3R-MoTe2 (R3m, no. 160), sheet, thickness 1 layer; rev-vdW-DF2; E_f: -0.14 eV atom⁻¹
Cu3Li (I4/mmm, no. 139), neutral vacancy on the Cu sublattice (V_Cu) (site 2 of 2), 32-atom supercell; DFT (PBEsol) (remark: doubtful); density of states within about 0.4 eV of the Fermi energy: 0.317 states/eV per atom
Li3NaH4 (Pm-3m, no. 221); vdW-DF-cx; E_f: -0.39 eV atom⁻¹
In2BP2As (I-4m2, no. 119), (100) face, 7.6 Å thick layer; DFT (PBEsol); workfunction: 4.59 eV
WSi2, (101) film, ~9 Å thick, outermost Si replaced by Ge; r2SCAN meta-GGA; workfunction: 4.97 eV
GaAl2P2As (P3m1, no. 156); CHGNet 0.3.0+D3(BJ) (machine-learned potential); mean atomic volume: 20.9 Å³/atom
BiSbTe3, neutral antisite Bi on the Te sublattice (Bi_Te) (next to 3 Bi and 3 Sb) in a sheet, 20-atom supercell, referenced to the pure elements; DFT (PBE); formation enthalpy: 1.36 eV
C2Si (P3m1), (11-20) surface, 5.9 Å film; PET-MAD-S 1.6 (machine-learned potential); surface formation energy: 1.55 J m⁻²
GaAl5Sb6 (Cm, no. 8), (010) face, 6.6 Å thick layer; DFT (PBE); average nearest-neighbour interatomic distance: 2.692 Å; film thickness t from the outermost nuclear positions: 4.928 Å; shortest interatomic distance: 2.679 Å
Co, (001) film, ~9 Å thick, outermost Co replaced by Cu; DFT (PBEsol); density of states within about 0.2 eV of the Fermi energy: 1.037 states/eV per atom; spin polarisation in the vicinity of the Fermi level: -68.77 %; largest atomic spin magnetic moment: 1.582 μ_B
BiSbScFeO6 (R3, no. 146); SevenNet-0 (machine-learned potential); mean atomic volume: 13.7 Å³/atom
TiTaGe2Si2 (C2); vdW-DF; density of states within about 0.2 eV of the Fermi energy: 0.295 states/eV per atom
MoWNb2 (Pmm2, no. 25), substitutional Pb impurity at the Nb site (Pb_Nb) (site 2 of 4), 25% Pb substitution; DFT (PBE); density of states within about 0.4 eV of the Fermi energy: 0.660 states/eV per atom
Cd3MgS4 (Pm-3m, no. 221); DFT-LDA; highest Γ-point phonon frequency of the simulation cell: 279.5 cm-1; excess enthalpy over a mechanical mixture of Fm-3m CdS and Fm-3m MgS: 12.32 meV/atom
HfZrAu4 (C2/m), (100) surface, 13.1 Å film; DFT (PBEsol); density of states within about 0.2 eV of the Fermi energy: 0.823 states/eV per atom
AgCuIn4 (I422), Ni substituting for Cu, 1 in 4; r2SCAN meta-GGA; density of states within about 0.4 eV of the Fermi energy: 0.371 states/eV per atom
ZnGa2S4 (I-42m), (101) surface, 4.7 Å film; MACE-MPA-0 (machine-learned potential); surface formation energy: 0.45 J m⁻²
ZrSSe (P3m1), sheet, 4 layers; DFT-LDA (remark: doubtful); electron affinity χ: 5.67 eV
YBiO3 (P3m1, no. 156); SevenNet-0 (machine-learned potential); mean atomic volume: 14.9 Å³/atom
Ge3Si3N8 (P-6, no. 174), substitutional Sb impurity at the Ge site (Sb_Ge), 1-in-6 replacement; r2SCAN+rVV10; largest atomic spin magnetic moment: 0.204 μ_B
PbGeSi14 (P-42m, no. 111), substitutional Al impurity at the Si site (Al_Si) (site 5 of 5), 1-in-28 replacement; DFT (PBEsol); calculated HOMO-LUMO gap: 0.000 eV
BiSbS3 (Pnma); PET-MAD-S 1.6+D3(BJ) (machine-learned potential); mean atomic volume: 24.7 Å³/atom
ZrSi2 (Fddd), (110) surface, 8.8 Å film; DFT (PBE); density of states within about 0.2 eV of the Fermi energy: 0.596 states/eV per atom
AgBaAs (P63/mmc, no. 194), (11-20) face, 11.4 Å thick layer; WC; valence band maximum below the vacuum level: 3.23 eV